Calculated properties

intermetallic CaCd (space group Pnma) by HSE -> calculated VBM–CBM gap 0.00 eV
TaNiGe (tantalum nickel germanide) (space group Pnma) by GGA-PBEsol -> volume per atom 13.9 A^3/atom
Al5N3As2 (space group Cm) by MACE-MPA-0 (machine-learned potential) -> elastic-constant Debye temperature T_D 528.1 K
Hf2ZrNbS8 (space group P3m1) by rev-vdW-DF2 -> volume per atom 21.4 A^3/atom
La2RhCuB2N2 (space group P-4m2) by r²SCAN -> ρ 7.452 g/cm³, mean distance to the closest neighbouring atom 1.916 Å, lattice parameter a 3.759 Å, lattice parameter c 7.790 Å, ⟨d⟩ from the Cu site to its 4 NNs 2.244 Å
MgHF (space group Pmn21) by WC -> photon energy at which the absorption coefficient reaches 10 μm⁻¹ 5.362 eV, power reflection coefficient at 589 nm 6.575 %, optical constant n at 589 nm 1.690, optical extinction coefficient at a wavelength of 589 nm 0.000, optical constant n at 193 nm 2.316, optical extinction coefficient at a wavelength of 193 nm 1.048
cinnabar (HgS) (space group P3221), +3% shear strain between [1-100] and [11-20] by rev-vdW-DF2 -> CBM effective mass 0.76 m_e [experiment: unstrained HgS (β, F-43m): electron mass = 0.028 m_e]
PuTl3 (space group Pm-3m), +1.5% biaxial strain in the (111) plane by GGA-PBEsol -> average DOS within approximately ±0.4 eV of the Fermi level 1.821 states/eV per atom, maximum spin magnetic moment on a single atom 5.375 Bohr magnetons, strain energy 4.050 meV/atom, average in-plane stress (σ_xx + σ_yy)/2 (tensile > 0) 1.596 GPa